| compound | space group | system | functional | remark | result |
|---|---|---|---|---|---|
| Cd2H2O3 | #164 | 2D sheet, 2 monolayers | SevenNet-l3i5+D3(BJ) (machine-learned potential) | - | cleaving energy 0.45 J/m² |
| intermetallic Mg3AgCu2 | #123 | neutral carbon in an interstitial position, 24 atoms/cell | LDA | - | density of states N(E) averaged over approximately EF ± 0.4 eV 0.281 states/eV per atom |
| (10-11)-oriented ilmenite-type zinc metatitanate surface | #148 | 4.2 Å thick layer | PBEsol | - | surface formation energy 0.75 J/m² |
| In2Al5P3As4 | R3m | S substituting for As (site 3 of 4), 1 in 12 | HSE06 | - | theoretical widest band gap in the vicinity of the Fermi level 1.698 eV; theoretical energy gap between occupied and unoccupied states 0.000 eV |
| Ba4Cl4Si | #12 | potassium atom occupying a barium lattice site (next to 4 Cl and 2 Si), 1 out of 12 | r2SCAN | - | theoretical widest band gap in the vicinity of the Fermi level 0.382 eV; theoretical energy gap between occupied and unoccupied states 0.000 eV |
| rhodium palladium nickel germanide (RhPdNi2Ge2) | #99 | neutral palladium on the germanium site (next to 4 Ni, 4 Pd and 1 Rh), 24-atom host supercell, chemical potentials taken from the elemental phases | LDA | doubtful: it includes the strain energy of another functional's geometry | energy of formation 3.02 eV |
| yttrium cobalt telluride (Y7Co2Te2) | #44 | - | r2SCAN | - | density of states N(E) averaged over approximately EF ± 0.4 eV 0.854 states/eV per atom |
| ScHfN | P3m1 | (11-20) surface, 8.0 Å film | vdW-DF-cx | - | work function 3.30 eV |
| As5Ga2In5P2 | #44 | neutral arsenic on the indium site (next to 3 As and 1 P), 28-atom host supercell, chemical potentials taken from the elemental phases | SevenNet-l3i5+D3(BJ) (machine-learned potential) | - | energy of formation 1.15 eV |
| AsCs2Li4Sb | #25 | neutral antimony vacancy, 32 atoms/cell | PBEsol | doubtful: the moment doesn't fit the electron count, so bands are partly filled on this k-mesh | theoretical widest band gap in the vicinity of the Fermi level 0.486 eV; theoretical energy gap between occupied and unoccupied states 0.000 eV |
| BiAlO3 | Pcca | (001) surface, 9.8 Å film | LDA | doubtful: it includes the strain energy of another functional's geometry | surface formation energy 1.70 J/m² |
| La2RhCo3As4 | P-4m2 | Sc substituting for La, 25% Sc | PBEsol | - | density of states N(E) averaged over approximately EF ± 0.4 eV 0.598 states/eV per atom; spin polarisation near the Fermi level 5.84 %; net magnetic moment of the simulation cell (spin only) 1.299 μ_B; maximum local spin moment 0.632 μ_B |
| Sr2ZnGa3Al4 | P-4m2 | - | optB88-vdW | - | density of states N(E) averaged over approximately EF ± 0.4 eV 0.249 states/eV per atom |
| gittinsite (CaO7Si2Zr) | - | bismuth atom occupying a silicon lattice site, 1 out of 6 | PBEsol | - | substitution energy E_sub 7.40 eV |
| (001)-oriented CN4Sc5 surface | #87 | 9.0 Å thick layer | HSE06 | doubtful: it includes the strain energy of another functional's geometry | surface formation energy 1.38 J/m² |
| MoSSe | - | 2D sheet | r2SCAN | - | electron affinity (EA) 4.22 eV |
| lithium barium niobium oxide (LiBa5Nb4O15) | #166 | - | SevenNet-0 (machine-learned potential) | - | ΔHf -2.85 eV/atom |
| ordered AlP0.25As0.75 | #31 | - | HSE12 | - | theoretical widest band gap in the vicinity of the Fermi level 2.244 eV; theoretical energy gap between occupied and unoccupied states 2.244 eV |
| lithium silver chloride (LiAg3Cl4) | #121 | (100) facet, 5.8 Å thick layer | HISS+SOC | - | theoretical VBM–CBM gap 4.56 eV |
| (110)-oriented intermetallic Pt3Cu2 surface | #83 | 8.6 Å thick layer | PBEsol | - | work function 5.02 eV |
| niobium cobalt gallium antimonide (Nb2Co2GaSb) | #122 | - | sX-LDA | - | theoretical VBM–CBM gap 0.50 eV |
| BaAu3Si | I4mm | (100) surface, 4.7 Å film | HSEsol+SOC | doubtful: it includes the strain energy of another functional's geometry | surface formation energy 0.80 J/m² |
| C3Ge4Si3 | #8 | neutral germanium vacancy (next to 1 Ge and 3 Si), 30-atom host supercell, chemical potentials taken from the elemental phases | optB86b-vdW | doubtful: it includes the strain energy of another functional's geometry | energy of formation -0.90 eV |
| platinum copper germanide (Pt4Cu5Ge) | #2 | - | PET-OMat-S (machine-learned potential) | - | lowest optical phonon frequency at Γ (imaginary shown as negative) 67.34 cm^-1 |
| NbRu2Al | Fm-3m | Mn substituting for Nb, 1 in 8 | HSE06 | doubtful: it includes the strain energy of another functional's geometry | substitution energy E_sub 1.79 eV |
| ytterbium oxybromide | #129 | 2D sheet, 2 monolayers | sX-LDA | 4f levels left out | VBM depth below vacuum 8.10 eV |
| (11-20)-oriented Cd3MgS2Se2 surface | #160 | 10.5 Å thick layer | HSE06 | - | surface formation energy 0.37 J/m² |
| yttrium indium tin carbide (Y4InSnC2) | #187 | neutral tin interstitial, 32 atoms/cell | HSE06 | - | density of states N(E) averaged over approximately EF ± 0.4 eV 0.283 states/eV per atom |
| (010)-oriented intermetallic HfIn2 surface | #65 | 13.5 Å thick layer | r2SCAN | - | avg. NN distance rNN 3.020 Å; film thickness (nucleus to nucleus) 11.90 Å; shortest interatomic distance 2.957 Å |
| intermetallic Ti2Co4Al3 | #164 | - | r2SCAN | - | density of states N(E) averaged over approximately EF ± 0.4 eV 0.408 states/eV per atom; spin polarisation near the Fermi level 30.46 %; maximum local spin moment 1.301 μ_B |
| (001)-oriented intermetallic LaZrCu surface | #63 | 4.9 Å thick layer | PET-MAD-S 1.6 (machine-learned potential) | - | surface formation energy 1.16 J/m² |
| magnesium iridium oxide (MgIrO4) | #30 | - | GAM | - | density of states N(E) averaged over approximately EF ± 0.4 eV 0.692 states/eV per atom |